DD-RSH-CAM+SOC predicts that Mg2CdZnTe4 (space group P-4m2) has a computed smallest direct gap of 2.545 eV. evGW@r2SCAN gives InB<sub>3</sub>N<sub>4</sub> (space group Cm, #8) (+1% biaxial strain in the (001) plane) a computed smallest direct gap of 2.072 eV. B3PW91 predicts that ScTaN<sub>2</sub>O (space group Fmm2, #42) has a computed smallest direct gap of 3.138 eV. hybrid DFT (HSE06) predicts that In<sub>3</sub>P<sub>2</sub>As (space group P3m1, #156) has a computed smallest direct gap of 0.951 eV.